First-principles data

Formula & Space group & Functional & Density [g/cm³] & Energy above competing phases [meV/atom] & Cohesive energy [eV/atom] & States at Fermi level [per eV per atom] \\
\hline
sodium mercury phosphide (NaHgP) & No. 194 & r2SCAN & 6.12 & 67 & 1.93 & 0.02 \\